PBE run on K2NiF4-type Ba2PbO4, F-for-O substitution (FO) (2-fold site), with 25% fluorine (remark: doubtful) finished: net spin magnetisation per cell = 0.167 μB, highest spin moment of any atom = 0.041 μB
PBE+U run on BaSrTi2O6 [Amm2], N-for-O substitution (NO) (site 2 of 4), with 8.33% nitrogen finished: net spin magnetisation per cell = 0.999 μB, highest spin moment of any atom = 0.476 μB